Calculated properties

## Ca2Al3Ge (R-3m)
DFT-r2SCAN results
energy of formation: -0.4 eV/atom

## orthorhombic BiScSe (Pnma, orthorhombic)
DFT-r2SCAN results
energy of formation: -1.1 eV/atom

## tetragonal Co₃Ni₄ (I4/mmm, tetragonal)
DFT-r2SCAN results
energy of formation: 0.0 eV/atom

## Yb2V2O7 (Fd-3m)
DFT-r2SCAN results
energy of formation: -3.1 eV/atom

## Ga2V4O11 (P-1)
r2SCAN+U results
energy of formation: -2.4 eV/atom

## BaTi2Nb2O6 (P4/mmm)
DFT-r2SCAN results
energy of formation: -2.9 eV/atom

## tetragonal MgGa (I4₁/a, tetragonal)
DFT-r2SCAN results
energy of formation: -0.2 eV/atom
lab value: formation enthalpy = -26 kJ/mol (referred to solid Mg and solid Ga)

## rock-salt NbC
r2SCAN+rVV10 results
energy of formation: -0.7 eV/atom
lab value: formation enthalpy = -138.1 kJ/mol (cubic, 298 K)

## SrZrP2 (R-3m)
DFT-HSE06 results
energy of formation: -1.4 eV/atom

## La2NiZn (P21/m)
r2SCAN+rVV10 results
energy of formation: -0.3 eV/atom

## Sn2Te3 (R-3m)
r2SCAN+rVV10 results
energy of formation: -0.2 eV/atom

## orthorhombic Ti₂ZnN (Cmcm, orthorhombic)
DFT-r2SCAN results
energy of formation: -1.2 eV/atom

## Ruddlesden–Popper Ba₃Zr₂O₇
r2SCAN0 results
energy of formation: -3.5 eV/atom

## orthorhombic Sc₃Se₄ (Cmmm, orthorhombic)
DFT-r2SCAN results
energy of formation: -2.0 eV/atom

## tetragonal LaZrPd₆ (P4/mmm, tetragonal)
DFT-r2SCAN results
energy of formation: -0.8 eV/atom

## SrZnSb2 (Pnma)
DFT-r2SCAN results
energy of formation: -0.7 eV/atom